{"formula": "LaPdHg", "sg": "P-62m", "case": "(10-10) facet, 6.7 Å thick layer", "xc": "PBEsol", "remark": "doubtful", "density of electronic states g(E) within roughly 0.2 eV on either side of the Fermi level [states/eV per atom]": 0.727}
{"formula": "Y4Ag", "sg": "I4/mmm", "xc": "WC", "density of electronic states g(E) within roughly 0.2 eV on either side of the Fermi level [states/eV per atom]": 1.512}
{"formula": "SrAg2GaS4", "case": "thin film exposing the (100) face, ca. 10 Å thick, in the ordered crystal's own setting", "xc": "PBEsol", "density of electronic states g(E) within roughly 0.2 eV on either side of the Fermi level [states/eV per atom]": 0.419}
{"formula": "NbCo", "sg": "Pnma", "case": "(010) surface, 5.9 Å film", "xc": "HSE06", "density of electronic states g(E) within roughly 0.2 eV on either side of the Fermi level [states/eV per atom]": 0.698}
{"formula": "Sc5PSe4", "sg": "I4/m", "case": "(100) facet, 8.5 Å thick layer", "xc": "HSE03", "density of electronic states g(E) within roughly 0.2 eV on either side of the Fermi level [states/eV per atom]": 0.422}
{"formula": "Au8Ag3", "case": "thin film exposing the (100) face, film thickness ~13 Å, {510}-oriented with respect to the parent cubic axes, Pt in place of the outermost Au", "xc": "HSE06", "density of electronic states g(E) within roughly 0.2 eV on either side of the Fermi level [states/eV per atom]": 0.252}
{"formula": "YZr2Zn", "sg": "P4mm", "xc": "PBEsol", "density of electronic states g(E) within roughly 0.2 eV on either side of the Fermi level [states/eV per atom]": 1.062, "avg. Fermi velocity v_F [10⁵ m/s]": 2.369, "polycrystalline shear modulus in the Voigt-Reuss-Hill approximation [GPa]": 34.31, "polycrystalline Young's modulus (Hill) [GPa]": 89.81, "C11 [GPa]": 115.6, "C12 [GPa]": 51.42}
{"formula": "HfAuN", "sg": "Pmmn", "xc": "r2SCAN", "density of electronic states g(E) within roughly 0.2 eV on either side of the Fermi level [states/eV per atom]": 0.146}
{"formula": "Mn2VS4", "sg": "C2/m", "case": "(110) facet, 9.2 Å thick layer", "xc": "r2SCAN", "density of electronic states g(E) within roughly 0.2 eV on either side of the Fermi level [states/eV per atom]": 0.443, "spin polarization near E_F [%]": 100, "largest single-site spin moment (m_max) [μB]": 4.242}
{"formula": "Mn2Fe", "sg": "C2/c", "case": "(001) surface, 3.9 Å film", "xc": "r²SCAN+rVV10", "density of electronic states g(E) within roughly 0.2 eV on either side of the Fermi level [states/eV per atom]": 1.063}
{"formula": "SrYGa4", "sg": "I-4m2", "case": "(100) facet, 4.2 Å thick layer", "xc": "r2SCAN", "density of electronic states g(E) within roughly 0.2 eV on either side of the Fermi level [states/eV per atom]": 0.679}
{"formula": "Hf5Zn", "sg": "Cmmm", "case": "(010) facet, 12.9 Å thick layer", "xc": "PBEsol", "density of electronic states g(E) within roughly 0.2 eV on either side of the Fermi level [states/eV per atom]": 1.421}